First-principles data

According to HSE06, CsThBS₄ (P2₁/m, monoclinic) has a calculated band gap of 3.29 eV.